Calculated properties

1. isolated neutral Lu–Tl diatomic system, lowest-lying state found, measured from the free-atom dissociation limit: scalar-relativistic LDA (remark: not checked against measurements) interaction potential at an internuclear distance of 0.45 Å 7605.3 eV, interaction potential at an internuclear distance of 0.5 Å 5343.2 eV, interaction potential at an internuclear distance of 0.6 Å 2715.9 eV, interaction potential at an internuclear distance of 0.7 Å 1494.1 eV, interaction potential at an internuclear distance of 0.8 Å 859.7 eV, interaction potential at an internuclear distance of 0.9 Å 512.1 eV
2. isolated neutral O–Cu diatomic system, lowest-lying state found, measured from the free-atom dissociation limit: scalar-relativistic r2SCAN (remark: not checked against measurements) interaction potential at an internuclear distance of 1.5 Å -2.702 eV
3. an isolated pair of neutral V and Lu atoms, lowest electronic state found, relative to the separate atoms: scalar-relativistic PBE0 (remark: not checked against measurements) interaction potential at an internuclear distance of 1.3 Å 29.32 eV, interaction potential at an internuclear distance of 1.4 Å 17.77 eV, interaction potential at an internuclear distance of 1.5 Å 10.60 eV, interaction potential at an internuclear distance of 1.6 Å 6.261 eV, interaction potential at an internuclear distance of 1.8 Å 1.928 eV, interaction potential at an internuclear distance of 2 Å 0.252 eV
4. isolated neutral Ca–Rb diatomic system, lowest-lying state found, measured from the free-atom dissociation limit: scalar-relativistic Hartree-Fock (remark: not checked against measurements) interaction potential at an internuclear distance of 1.2 Å 75.73 eV, interaction potential at an internuclear distance of 1.3 Å 54.87 eV, interaction potential at an internuclear distance of 1.4 Å 40.19 eV, interaction potential at an internuclear distance of 1.5 Å 29.81 eV, interaction potential at an internuclear distance of 1.6 Å 22.27 eV, interaction potential at an internuclear distance of 1.8 Å 12.85 eV
5. an isolated pair of neutral Na and Pd atoms, lowest electronic state found, relative to the separate atoms: scalar-relativistic r2SCAN (remark: not checked against measurements) interaction potential at an internuclear distance of 0.2 Å 9328.5 eV, interaction potential at an internuclear distance of 0.25 Å 5729.1 eV, interaction potential at an internuclear distance of 0.3 Å 3744.1 eV, interaction potential at an internuclear distance of 0.35 Å 2588.3 eV, interaction potential at an internuclear distance of 0.4 Å 1862.9 eV, interaction potential at an internuclear distance of 0.45 Å 1353.0 eV
6. isolated neutral Zn–As diatomic system, lowest-lying state found, measured from the free-atom dissociation limit: scalar-relativistic ωB97M-V (remark: not checked against measurements) interaction potential at an internuclear distance of 2 Å 0.707 eV, interaction potential at an internuclear distance of 2.2 Å 0.129 eV, interaction potential at an internuclear distance of 2.4 Å -0.170 eV
7. isolated neutral Ne–Lu diatomic system, lowest-lying state found, measured from the free-atom dissociation limit: scalar-relativistic MP2 (remark: not checked against measurements) interaction potential at an internuclear distance of 0.6 Å 560.4 eV, interaction potential at an internuclear distance of 0.7 Å 315.0 eV, interaction potential at an internuclear distance of 0.8 Å 185.3 eV, interaction potential at an internuclear distance of 1 Å 74.37 eV, interaction potential at an internuclear distance of 1.1 Å 48.78 eV, interaction potential at an internuclear distance of 1.2 Å 32.06 eV
8. isolated neutral Sc–Cr diatomic system, lowest-lying state found, measured from the free-atom dissociation limit: scalar-relativistic CCSD(T) (remark: not checked against measurements; less sure, as one determinant describes the pair poorly) interaction potential at an internuclear distance of 1.5 Å 4.169 eV, interaction potential at an internuclear distance of 1.6 Å 2.156 eV
9. isolated neutral Ag–Os diatomic system, lowest-lying state found, measured from the free-atom dissociation limit: scalar-relativistic r2SCAN (remark: not checked against measurements; lacks spin-orbit coupling, which matters here) interaction potential at an internuclear distance of 1.8 Å 6.332 eV, interaction potential at an internuclear distance of 2 Å 1.385 eV, interaction potential at an internuclear distance of 2.2 Å -0.696 eV, interaction potential at an internuclear distance of 2.4 Å -1.418 eV
10. isolated neutral He–Cd diatomic system, lowest-lying state found, measured from the free-atom dissociation limit: scalar-relativistic r2SCAN (remark: not checked against measurements) interaction potential at an internuclear distance of 0.3 Å 848.1 eV, interaction potential at an internuclear distance of 0.35 Å 585.6 eV, interaction potential at an internuclear distance of 0.4 Å 412.6 eV, interaction potential at an internuclear distance of 0.45 Å 297.4 eV, interaction potential at an internuclear distance of 0.5 Å 219.3 eV, interaction potential at an internuclear distance of 0.6 Å 127.2 eV
11. isolated neutral Sr–Bi diatomic system, lowest-lying state found, measured from the free-atom dissociation limit: scalar-relativistic ωB97M-V (remark: not checked against measurements) interaction potential at an internuclear distance of 0.35 Å 10674.2 eV, interaction potential at an internuclear distance of 0.4 Å 7368.5 eV, interaction potential at an internuclear distance of 0.45 Å 5173.4 eV, interaction potential at an internuclear distance of 0.5 Å 3705.7 eV, interaction potential at an internuclear distance of 0.6 Å 2047.2 eV, interaction potential at an internuclear distance of 0.7 Å 1212.5 eV
12. isolated neutral He–Y diatomic system, lowest-lying state found, measured from the free-atom dissociation limit: scalar-relativistic ωB97M-V (remark: not checked against measurements) interaction potential at an internuclear distance of 0.7 Å 77.55 eV, interaction potential at an internuclear distance of 0.8 Å 50.49 eV, interaction potential at an internuclear distance of 0.9 Å 33.99 eV, interaction potential at an internuclear distance of 1 Å 23.23 eV, interaction potential at an internuclear distance of 1.1 Å 15.90 eV, interaction potential at an internuclear distance of 1.2 Å 10.82 eV
13. an isolated pair of neutral Al and Ni atoms, lowest electronic state found, relative to the separate atoms: scalar-relativistic ωB97M-V (remark: not checked against measurements) interaction potential at an internuclear distance of 1.8 Å -0.557 eV, interaction potential at an internuclear distance of 2 Å -1.672 eV
14. isolated neutral Zr–Te diatomic system, lowest-lying state found, measured from the free-atom dissociation limit: scalar-relativistic r2SCAN (remark: not checked against measurements; r2SCAN's free Zr atom has a configuration that isn't the lowest in CCSD(T)) interaction potential at an internuclear distance of 1.8 Å 8.464 eV, interaction potential at an internuclear distance of 2 Å 0.778 eV, interaction potential at an internuclear distance of 2.2 Å -2.730 eV, interaction potential at an internuclear distance of 2.4 Å -4.042 eV
15. isolated neutral C–Ru diatomic system, lowest-lying state found, measured from the free-atom dissociation limit: scalar-relativistic Hartree-Fock (remark: not checked against measurements) interaction potential at an internuclear distance of 0.15 Å 8715.4 eV, interaction potential at an internuclear distance of 0.2 Å 5143.5 eV, interaction potential at an internuclear distance of 0.25 Å 3275.3 eV, interaction potential at an internuclear distance of 0.3 Å 2151.3 eV, interaction potential at an internuclear distance of 0.35 Å 1460.2 eV, interaction potential at an internuclear distance of 0.4 Å 1024.6 eV
16. isolated neutral Be–Ne diatomic system, lowest-lying state found, measured from the free-atom dissociation limit: scalar-relativistic r2SCAN (remark: not checked against measurements) interaction potential at an internuclear distance of 0.6 Å 81.88 eV, interaction potential at an internuclear distance of 0.7 Å 46.21 eV, interaction potential at an internuclear distance of 0.8 Å 26.35 eV, interaction potential at an internuclear distance of 0.9 Å 15.31 eV, interaction potential at an internuclear distance of 1 Å 9.161 eV, interaction potential at an internuclear distance of 1.1 Å 5.716 eV
17. isolated neutral F–Ne diatomic system, lowest-lying state found, measured from the free-atom dissociation limit: scalar-relativistic MP2 (remark: not checked against measurements) interaction potential at an internuclear distance of 1.3 Å 6.117 eV, interaction potential at an internuclear distance of 1.4 Å 3.866 eV, interaction potential at an internuclear distance of 1.5 Å 2.450 eV, interaction potential at an internuclear distance of 1.6 Å 1.552 eV, interaction potential at an internuclear distance of 1.8 Å 0.613 eV, interaction potential at an internuclear distance of 2 Å 0.233 eV
18. an isolated pair of neutral Li and S atoms, lowest electronic state found, relative to the separate atoms: scalar-relativistic Hartree-Fock (remark: not checked against measurements) interaction potential at an internuclear distance of 1.2 Å 8.604 eV, interaction potential at an internuclear distance of 1.3 Å 5.359 eV, interaction potential at an internuclear distance of 1.4 Å 3.016 eV, interaction potential at an internuclear distance of 1.5 Å 1.371 eV, interaction potential at an internuclear distance of 1.6 Å 0.251 eV
19. isolated neutral Sr–Ag diatomic system, lowest-lying state found, measured from the free-atom dissociation limit: scalar-relativistic Hartree-Fock (remark: not checked against measurements) interaction potential at an internuclear distance of 0.7 Å 897.7 eV, interaction potential at an internuclear distance of 0.8 Å 545.6 eV, interaction potential at an internuclear distance of 0.9 Å 330.6 eV, interaction potential at an internuclear distance of 1 Å 204.9 eV, interaction potential at an internuclear distance of 1.1 Å 130.7 eV, interaction potential at an internuclear distance of 1.2 Å 85.62 eV
20. isolated neutral Se–Sr diatomic system, lowest-lying state found, measured from the free-atom dissociation limit: scalar-relativistic MP2 (remark: not checked against measurements) interaction potential at an internuclear distance of 1.5 Å 24.40 eV, interaction potential at an internuclear distance of 1.6 Å 16.46 eV, interaction potential at an internuclear distance of 1.8 Å 6.223 eV, interaction potential at an internuclear distance of 2 Å 0.817 eV, interaction potential at an internuclear distance of 2.2 Å -1.783 eV, interaction potential at an internuclear distance of 2.4 Å -2.819 eV
21. isolated neutral Si–Pb diatomic system, lowest-lying state found, measured from the free-atom dissociation limit: scalar-relativistic Hartree-Fock (remark: not checked against measurements) interaction potential at an internuclear distance of 0.25 Å 10688.3 eV, interaction potential at an internuclear distance of 0.3 Å 6872.9 eV, interaction potential at an internuclear distance of 0.35 Å 4649.1 eV, interaction potential at an internuclear distance of 0.4 Å 3252.6 eV, interaction potential at an internuclear distance of 0.45 Å 2323.1 eV, interaction potential at an internuclear distance of 0.5 Å 1693.8 eV
22. isolated neutral Cu–Sb diatomic system, lowest-lying state found, measured from the free-atom dissociation limit: scalar-relativistic MP2 (remark: not checked against measurements) interaction potential at an internuclear distance of 1.3 Å 38.96 eV, interaction potential at an internuclear distance of 1.4 Å 24.09 eV, interaction potential at an internuclear distance of 1.5 Å 14.59 eV, interaction potential at an internuclear distance of 1.6 Å 8.450 eV, interaction potential at an internuclear distance of 1.8 Å 1.899 eV, interaction potential at an internuclear distance of 2 Å -0.734 eV
23. an isolated pair of neutral Cr and Sr atoms, lowest electronic state found, relative to the separate atoms: scalar-relativistic Hartree-Fock (remark: not checked against measurements) interaction potential at an internuclear distance of 1.2 Å 56.86 eV, interaction potential at an internuclear distance of 1.3 Å 39.36 eV, interaction potential at an internuclear distance of 1.4 Å 27.82 eV, interaction potential at an internuclear distance of 1.5 Å 20.11 eV, interaction potential at an internuclear distance of 1.6 Å 14.61 eV, interaction potential at an internuclear distance of 1.8 Å 8.123 eV
24. an isolated pair of neutral Sn and Cs atoms, lowest electronic state found, relative to the separate atoms: scalar-relativistic r2SCAN (remark: not checked against measurements) interaction potential at an internuclear distance of 0.35 Å 9861.3 eV, interaction potential at an internuclear distance of 0.4 Å 6911.7 eV, interaction potential at an internuclear distance of 0.45 Å 4976.3 eV, interaction potential at an internuclear distance of 0.5 Å 3673.6 eV, interaction potential at an internuclear distance of 0.6 Å 2055.5 eV, interaction potential at an internuclear distance of 0.7 Å 1220.4 eV